{"formula": "tetragonal V-Mn-Pd compound VMnPd14", "sg": "P4/mmm, No. 123", "xc": "DFT (r2SCAN)", "quadrupole coupling size (Mn) [MHz]": 1.57, "highest NQR line (Mn) [MHz]": 0.470}
{"formula": "orthorhombic Y-Rh-Ga compound YRhGa2", "sg": "Cmcm, No. 63", "xc": "DFT (r2SCAN)", "quadrupole coupling size (Ga) [MHz]": 23.9, "highest NQR line (Ga) [MHz]": 11.9}
{"formula": "InZrSeS", "sg": "R3m", "xc": "DFT (r2SCAN)", "quadrupole coupling size (Zr) [MHz]": 10.3, "highest NQR line (Zr) [MHz]": 3.08, "field gradient Vzz (Se) [×10²¹ V/m²]": 3.81, "field gradient's asymmetry (Se)": 0.00, "field gradient Vzz (S) [×10²¹ V/m²]": 1.94, "field gradient's asymmetry (S)": 0.00}
{"formula": "orthorhombic LaPdSi2 (lanthanum palladium silicide)", "sg": "Cmcm, No. 63", "xc": "DFT (r2SCAN)", "quadrupole coupling size (Pd) [MHz]": 39.2, "highest NQR line (Pd) [MHz]": 11.0}
{"formula": "LaInGe", "sg": "Cmcm", "xc": "DFT (r2SCAN)", "quadrupole coupling size (In) [MHz]": 222, "highest NQR line (In) [MHz]": 36.6, "field gradient Vzz (Ge) [×10²¹ V/m²]": 9.12, "field gradient's asymmetry (Ge)": 0.74, "quadrupole coupling size (Ge) [MHz]": 43.2, "highest NQR line (Ge) [MHz]": 6.87}
{"formula": "hexagonal KYbO2 (potassium ytterbium oxide)", "sg": "P63/mmc, No. 194", "xc": "DFT (r2SCAN)", "quadrupole coupling size (O) [MHz]": 0.453, "highest NQR line (O) [MHz]": 0.136}
{"formula": "orthorhombic Ca-Sc-Pt-Ga compound CaScPt2Ga4", "sg": "Amm2, No. 38", "xc": "DFT (r2SCAN)", "quadrupole coupling size (Sc) [MHz]": 16.4, "highest NQR line (Sc) [MHz]": 3.19}
{"formula": "tetragonal Sc-Zr-In compound Sc9ZrIn2", "sg": "P4/mmm, No. 123", "xc": "DFT (r2SCAN)", "quadrupole coupling size (In) [MHz]": 77.0, "highest NQR line (In) [MHz]": 12.8}